amorphous InGaZnO4 of low density (5.24 g/cm³), O atom (bonded to 1 In, 1 Ga and 1 Zn at 1.83 to 2.02 Å), defect-free, quenched sample 2 / r²SCAN (remark: such values missed their lab check; a learned potential made the glass) / oxygen-17 quadrupolar coupling C_Q 4.87 MHz / quadrupolar asymmetry parameter ηQ 0.64